crystal	symmetry	case	method	transition level above valence band (0/-1) [eV]	transition level below conduction band (0/-1) [eV]
rock-salt barium oxide	Fm-3m, cubic	barium-site sodium	r2SCAN with HSE06 band edges	0.37	2.95